compound, symmetry, system, method, remark, result
"dried amorphous SiO2, with strained, exposed Si and 1.4 free OH per nm²", -, "C atom (in C4H10Ga; bonded to 3 H and C; one of 2 alike) of reacted GaEt3 (split into C4H10Ga (on O) and C2H5 (on Si)), coverage 0.69 per nm²", PBEsol ΔSCF on r²SCAN+rVV10 geometries, "not checked against measurements; one small patch, and a learned potential made the glass; the surface is metastable, as it has a lower form; other products may be lower", ΔBE(C 1s) vs. C bonded to 3 H and C in GaEt3(g) -0.10 eV
clean m-HfO2(-111), -, "ligand transfer O* + SO2Cl2 → O-SO2Cl* + Cl*, which hands Cl to a top Hf atom (originally bonded to 6 O), 1.31 nm² slab cell", HSE06-D3(BJ)//r²SCAN+rVV10, not checked against measurements; the barrier may be largely the molecule's release from another site; the ligand ends on another atom, "ΔE‡ relative to the adsorbed state 0.36 eV; saddle-point energy relative to the separated reactants -0.65 eV; reverse reaction barrier 2.17 eV; effective barrier, defined as the largest rise from any state to a later state 0.36 eV"
electron-attachment-induced fragmentation of vapor-phase MoOClBr into MoOBr⁻ and neutral Cl, -, -, ωB97M-V//ωB97X-D3(BJ), not checked against measurements; a ground state's spin is unsure, thermodynamic energy threshold E_thr at 0 K 2.86 eV
the reactant complex of the gas-phase ligand exchange ReCl5 + Si2H6 → ReHCl4 + SiH3SiH2Cl, -, triplet, ωB97X-V, -, additional inter-reactant Re–Si bond distance 3.31 angstrom; MBO of the extra Re–Si bond between the two reactants 0.17; Hirshfeld charge of the first reactant fragment -0.11 e; fragment spin population of reactant 1 2.00
reaction in which gaseous Ir(acac)(CO)2 and SiH2Cl2 swap ligands to produce gaseous IrCl(CO)2 and SiH2ClOC(CH3)(CHC(CH3)(O)), -, acac: acetylacetonate, ωB97X-D3(BJ), -, r(Ir–O) of the reacting bond in the first reactant 2.04 angstrom; Mayer bond order (MBO) of the reactive Ir–O bond in the first reactant 0.94; Hirshfeld charge of Ir in the first reactant 0.09 e; length of the silicon–chlorine bond that reacts in the second reactant 2.04 angstrom; Si–Cl Mayer bond order in the second reactant (reacting bond) 1.18; Hirshfeld charge on Si in the second reactant 0.35 e
a shorted capacitor of wurtzite AlN (0001) between W(110) electrodes, -, "12 cation planes thick, bcc W strained to fit the film, abrupt single-domain model", RPBE on r²SCAN+rVV10 geometries, not checked against measurements, "through-thickness electric field in the film (positive along P, negative against it) 3.1 MV/cm"
interstitial hydrogen near the interface of a HfO2/SiO2 stack on Si0.75Ge0.25(001) strained to the Si lattice, -, "6.6 Å from interface 4 on the Si0.75Ge0.25 side, bottom Si0.75Ge0.25(001) surface in contact with SiO2, bound to 2 Si in the +1 charge state and 1 Si in the -1 state", HISS, one site in one model; the same calculation in HSE06 missed its lab check, "effective correlation energy U (negative for negative-U behavior), charge state 0 -0.34 eV"
the reaction Ru(C2H5)* → Ru(C2H4)* + H* on Ru(10-11), -, -, RPBE//rev-vdW-DF2, "the barrier may be too low, as DFT didn't follow the whole path", activation energy (E_a) relative to the adsorbed reactant state 0.43 eV
decomposition of adsorbed HfCl3 to adsorbed HfCl2 and adsorbed Cl on silicon-terminated HfSi(210) (indexed with b < c < a), -, -, r²SCAN+rVV10//rev-vdW-DF2, the same calculation in rev-vdW-DF2 missed its lab check, activation energy (E_a) relative to the adsorbed reactant state 0.95 eV
amorphous indium gallium zinc oxide with an atomic ratio of In:Ga:Zn = 3:1:2, -, "O atom (bonded to 4 In at 2.17 to 2.33 Å), sample 6, generated by quenching, no defect introduced", LAK on r²SCAN geometries, such values missed their lab check; a learned potential made the glass, ¹⁷O NMR quadrupolar coupling parameter C_Q 3.95 MHz
diamond-cubic Ge, Fd-3m, "Y on Ge's site, in its lowest form at each charge", DD-r²SCAN, -, "lowest eigenvalue of the elastic dipole tensor in charge state +1, with the Fermi level at the VBM (positive for lattice expansion) -6.2 eV; intermediate principal component of the defect elastic dipole in charge state +1, Fermi energy at the valence-band maximum, positive for a defect that expands the host 13.3 eV; maximum eigenvalue of the elastic dipole tensor P_ij for q = +1 and E_F = E_VBM (positive = expansive) 13.3 eV"
amorphous indium gallium zinc oxide with an atomic ratio of In:Ga:Zn = 3:1:1, -, "O vacancy holding two H (charge +1; as two H on metals; the missing O was bonded to 1 In and 3 Zn; nearest metals Zn at 2.0 Å, Zn at 2.1 Å, In at 2.2 Å, Zn at 2.8 Å and Zn at 3.3 Å)", LAK on r²SCAN geometries, not checked against measurements; a learned potential made the glass; the structure isn't a minimum in HSE06; this form is never the stable one in HSE06, "second-moment width √M_2 of the full In, Ga and H ESR hyperfine envelope 12.0 mT; residual In, Ga and H hyperfine-induced ESR width without the dominant nucleus (SD of the full spectrum about its centre) 6.8 mT; fractional spin participation ratio in a supercell of approximately 170 atoms 0.071"
"monoclinic Hf0.5Zr0.5O2, space group P21/c, doped with thulium (18.8% of cation sites) and containing 4.69% compensating oxygen vacancies", -, "no applied stress, one SQS realization with cell contents Hf13Zr13Tm6O61", HSE06 hybrid DFT, -, "mean static k value at fixed strain 17.1; minimum principal value of the static relative permittivity tensor at fixed strain 15.3; intermediate principal low-frequency dielectric constant at constant strain, ionic plus electronic 17.6; largest principal static ε_r at constant strain 18.5"
hydrogenated amorphous silicon carbonitride (SiCN:H) with 39% H (modelled as Si36N22C28H54), -, "reaction Si-C + H2S → Si-SH + H-C of one molecule with one Si-C bond, at one 1.85 Å bond picked as typical, with the attacked Si bonded to 1 H, 1 N and 2 C, and the leaving C to 1 H and 3 Si at angles of 106°, 110° and 116° to the bond", r²SCAN+rVV10, not checked against measurements; the glass is a bond-switching model, energy of the molecular precursor state relative to the gas-phase molecule plus the empty glass -0.22 eV
Be-substituted wurtzite ZnO (8.33% cation-site substitution), -, "no applied stress, one SQS realization with cell contents Zn44Be4O48", r²SCAN+rVV10, not checked against measurements, unit-cell parameter a 3.178 angstrom; lattice parameter c 5.122 angstrom
TiRe, Pm-3m, r2SCAN structure, LAK + Boltzmann transport with a constant mean free path, the same calculation in r2SCAN missed its lab check, "normal Hall coefficient at 295 K (low field, negative for n-type conduction) 1.75 ×10⁻¹⁰ m³/C"